DFT results

r2SCAN's bands fitted to HSE06's (with spin-orbit coupling) predicts that C$_{3}$CoN$_{3}$Sr$_{3}$ [P6$_{3}$/m, No. 176] has a band gap of the bands used, in HSE06 with spin-orbit coupling of 1.68 eV.
r2SCAN's bands fitted to HSE06's (with spin-orbit coupling) gives Ag$_{2}$CdS$_{4}$Si [Pc, No. 7] (temperature: 600, bands: hse06, carriers: electrons, doping: 19) a band gap of the bands used, in HSE06 with spin-orbit coupling of 2.56 eV.
r2SCAN's bands fitted to HSE06's (with spin-orbit coupling) predicts that MgAl2GeN4 [I-42m] has a band gap of the bands used, in HSE06 with spin-orbit coupling of 4.69 eV.
r2SCAN's bands fitted to HSE06's (with spin-orbit coupling) predicts that SnTe$_{4}$Zr [Cmc2$_{1}$, No. 36] has a band gap of the bands used, in HSE06 with spin-orbit coupling of 0.62 eV.
r2SCAN's bands fitted to HSE06's (with spin-orbit coupling) gives ordered Mg$_{0.5}$Zn$_{0.5}$S [Pna2$_{1}$, No. 33] (temperature: 600, bands: hse06, carriers: holes, doping: 19) a band gap of the bands used, in HSE06 with spin-orbit coupling of 4.05 eV.
r2SCAN's bands fitted to HSE06's (with spin-orbit coupling) gives BiSb3S6 [P21/m] a band gap of the bands used, in HSE06 with spin-orbit coupling of 1.24 eV.
r2SCAN's bands fitted to HSE06's (with spin-orbit coupling) gives Ge$_{2}$O$_{7}$Sr$_{3}$ [I4/mmm, No. 139] a band gap of the bands used, in HSE06 with spin-orbit coupling of 3.42 eV.
r2SCAN's bands fitted to HSE06's (with spin-orbit coupling) gives Ag$_{2}$MgSSe$_{3}$Si [Cm, No. 8] a band gap of the bands used, in HSE06 with spin-orbit coupling of 1.90 eV.
r2SCAN's bands fitted to HSE06's (with spin-orbit coupling) predicts that LiZn2F5 [Cmcm] has a band gap of the bands used, in HSE06 with spin-orbit coupling of 6.58 eV.
r2SCAN's bands fitted to HSE06's (with spin-orbit coupling) predicts that pyrite-type CdSe$_{2}$ has a band gap of the bands used, in HSE06 with spin-orbit coupling of 1.46 eV.
r2SCAN's bands fitted to HSE06's (with spin-orbit coupling) gives LaSb3S6 [P21/m] a band gap of the bands used, in HSE06 with spin-orbit coupling of 1.52 eV.
r2SCAN's bands fitted to HSE06's (with spin-orbit coupling) gives CuBe2GaSe4 [I-42m] a band gap of the bands used, in HSE06 with spin-orbit coupling of 2.68 eV.
r2SCAN's bands fitted to HSE06's (with spin-orbit coupling) gives BeCd$_{4}$Te$_{5}$ [I-4, No. 82] a band gap of the bands used, in HSE06 with spin-orbit coupling of 1.68 eV.
r2SCAN's bands fitted to HSE06's (with spin-orbit coupling) gives BrCl$_{2}$Si [C2/m, No. 12] a band gap of the bands used, in HSE06 with spin-orbit coupling of 5.89 eV.
r2SCAN's bands fitted to HSE06's (with spin-orbit coupling) gives AgAlCd$_{2}$S$_{4}$ [I-4, No. 82] a band gap of the bands used, in HSE06 with spin-orbit coupling of 2.39 eV.
r2SCAN's bands fitted to HSE06's (with spin-orbit coupling) predicts that MgCdZn2Te4 [I-4] (temperature: 900, bands: hse06, carriers: holes, doping: 19) has a band gap of the bands used, in HSE06 with spin-orbit coupling of 1.97 eV.